LDA run on indium antimonide InSb (Cmcm, No. 63), biaxially strained by +1% in the (100) plane finished: theoretical band gap = 0.0 eV; vs measured: unstrained InSb (zincblende, F-43m): band gap = 0.17 eV (300 K)
HSE06 run on ordered Ta₀.₅Nb₀.₅W₀.₅Mo₀.₅ (F4̄3m, No. 216) finished: lowest optical phonon at the zone centre (negative if imaginary) = 181.6 cm⁻¹
r2SCAN run on V-Cu-Zn compound VCuZn₂ (P4/mmm, No. 123) (remark: not the ground state; doubtful) finished: volume = 14 Å³/atom
SevenNet-l3i5 (machine-learned potential) run on Pb2ZrSnO6 (Pmm2) finished: volume = 15 Å³/atom
r2SCAN run on W (Fd3̄m, No. 227), biaxially strained by +0.75% in the (001) plane finished: density = 18.33 g/cm³, mean distance to the nearest neighbour = 2.739 Å, shortest distance from W to its first shell of neighbours = 2.596 Å, longest distance from W to its first shell of neighbours = 3.190 Å, strain normal to the (001) plane = -1.235 %; vs measured: unstrained W (bcc, Im-3m): density = 19.25 g/cm³ (293 K, X-ray diffraction)
LAK run on W-Co-Pt-Ni compound W₂CoPtNi₂ (P4mm, No. 99) (remark: doubtful: it includes the strain energy of another functional's geometry) finished: energy of formation = 0.1 eV/atom
PBEsol run on silver iron phosphide AgFeP (P4/nmm, No. 129), P = 1.5 GPa finished: theoretical band gap = 0.0 eV
LDA run on W-Cu compound WCu₃ (Immm, No. 71) (remark: doubtful: it includes the strain energy of another functional's geometry) finished: energy of formation = 0.4 eV/atom
HSE06 run on Nb4TaC5 (I4/m) (remark: doubtful: it includes the strain energy of another functional's geometry) finished: energy of formation = -0.7 eV/atom
rVV10 run on C₁₂H₄N₂Se₂ (P1̄, No. 2) finished: bulk modulus = 13 GPa
PBEsol+SOC run on Na₂VS₂F (C2/m, No. 12), P = 16 GPa finished: net moment = 0.0 μB/atom
GLLB-SC run on zincblende Si₀.₅Sn₀.₅, biaxially strained by +1.5% in the (111) plane finished: hole mass (harmonic mean over directions) = 0.100 m_e
MACE-MPA-0 (machine-learned potential) run on hafnium titanium carbide Hf₂Ti₂C₃ (C2/m, No. 12) finished: shear modulus (Hill average) = 131.3 GPa, Young's modulus (Hill average) = 323.0 GPa, Poisson's ratio (Hill average) = 0.230, longitudinal speed of sound in a polycrystal = 6.486 km/s, transverse speed of sound in a polycrystal = 3.839 km/s, elastic Debye temperature = 538.2 K
rev-vdW-DF2 run on tantalum niobium molybdenum sulfide TaNb₂MoS₈ (P6̄m2, No. 187) finished: volume = 19 Å³/atom
PBEsol run on barium gold phosphide Ba₃Au₂P₄ (C2/m, No. 12) finished: bulk modulus = 67 GPa
MS-PBEl run on Co-Pd compound CoPd₅ (R32, No. 155) finished: volume = 14 Å³/atom
r2SCAN+D3(BJ) run on vanadium telluride V₅Te₂ (I4/mmm, No. 139) finished: volume = 17 Å³/atom
PBEsol run on Cr-Ni-Au compound Cr₂NiAu (P4/mmm, No. 123), +2.4% [110] uniaxial strain, lateral dimensions fixed finished: theoretical band gap = 0.0 eV
PBEsol run on indium tin telluride In₄SnTe₄ (Pa3̄, No. 205) finished: energy of formation = -0.2 eV/atom
HSE06+D3(BJ) run on 1T-phase WSe₂ finished: density of states within about 0.2 eV of the Fermi level = 0.298 states/eV per atom, mean Fermi velocity = 5.636 10⁵ m/s
HSE06 run on Hg₆S₅Se (P31m, No. 157), cell parameters taken from Cd₆S₅Se finished: theoretical smallest direct gap = 0.389 eV
LDA run on Cs2BaPb2Te4 (C2/m) finished: mean electron mass = 0.26 m_e
r2SCAN+D3(BJ) run on magnesium bismuth telluride MgBi₂Te₄ (R3̄m, No. 166) (remark: doubtful) finished: mean electron mass = 0.16 m_e
evGW0@PBEsol run on rubidium lithium copper arsenide RbLiCuAs (P2₁/m, No. 11) finished: theoretical band gap = 1.0 eV